Computed values

With LDA, we obtain for PbSnTe₂ (P4/mmm) (remark: doubtful: it includes the strain energy of another functional's geometry) an energy of mixing from PbTe and SnTe in the Fm-3m structure of 6.563 meV/atom.